Computed values

crystal  system  theory  remark  integrated s spin density within the atom's PAW sphere [electrons]  atomic p spin population (PAW sphere) [electrons]  atomic d spin population ρ_d within the PAW radius [electrons]
amorphous phase of InGaZnO4 (3 K/ps quench)  In atom (neighbours O at 2.05, 2.06, 2.10, 2.23 and 2.25 Å; nearest metal In at 3.24 Å; 4.91 Å from the defect) at an O vacancy (charge +1; the missing O was bonded to 2 Ga and 1 Zn; nearest metals Ga at 1.6 Å, Zn at 1.7 Å, Ga at 2.1 Å, Zn at 3.6 Å and Zn at 3.6 Å)  LAK on r²SCAN geometries  a learned potential made the glass; this form is never the stable one in HSE06  0.002  0.001  0.000
amorphous Ga-Zn oxide (Ga:Zn = 1:1)  Ga atom (neighbours O at 1.82, 1.83 and 1.85 Å; nearest metal Zn at 3.14 Å; 1.9 Å from the defect) at an O vacancy (charge +1; the missing O was bonded to 2 Ga and 1 Zn; nearest metals Ga at 1.8 Å, Ga at 1.9 Å, Zn at 2.6 Å, Ga at 3.5 Å and Ga at 3.8 Å)  LAK on r²SCAN geometries  a learned potential made the glass; this form is never the stable one in HSE06  0.034  0.055  0.010